DFT results

| crystal | symmetry | system | method | remark | mh* (harmonic average over directions) [mₑ] |
|---|---|---|---|---|---|
| ordered In0.25Ga0.75Te0.5Se0.5 | P3m1 | - | r2SCAN | doubtful: the gap is so narrow that the bands may be inverted | 0.185 |
| AlNbC2 | P6_3mc | - | PBEsol | doubtful: the gap is so narrow that the bands may be inverted | 0.548 |
| TiSi3O8 | P2/m | - | PW91 | - | 1.639 |
| M'-LuTaO4 | P2/c | +1% uniaxial strain along [010] | LAK | - | 2.334 |